Calculated properties

Ga3Al3N5P [P3m1, no. 156] | PET-MAD-S 1.6 (machine-learned potential) | elastic stiffness coefficient c44 75.63 GPa | ν_H 0.280 | empirically estimated Vickers hardness 12.80 GPa | speed of sound (longitudinal, polycrystalline) 7.898 km/s | transverse wave speed c_T in a polycrystalline solid 4.364 km/s | Debye characteristic temperature from elastic data 629.6 K